First-principles data

At the rev-vdW-DF2 with spin-orbit coupling level, a bilayer of GaSe-type GaInS2 (S-In-Ga-S from the bottom) on SnSe2 in AbC AbbA stacking (sites lettered from the bottom, anions in capitals, strained to a common lattice) (remark: not checked against measurements) shows a valence band maximum relative to the vacuum above (at Γ) of -5.685 eV, a share of the valence band maximum on layer 1 from the bottom of 100 %, a share of the valence band maximum on layer 2 from the bottom of 0.00 %, a conduction band minimum relative to the vacuum above (at M) of -5.112 eV, a share of the conduction band minimum on layer 1 from the bottom of 95 % and a share of the conduction band minimum on layer 2 from the bottom of 5 %. At the optB86b-vdW level, a bilayer of ZrSSe (S-Zr-Se from the bottom) on PtSe2 in AbC BaC stacking (sites lettered from the bottom, anions in capitals, strained to a common lattice) (remark: not checked against measurements) shows a valence band maximum relative to the vacuum above of -5.831 eV and a conduction band minimum relative to the vacuum above of -5.358 eV.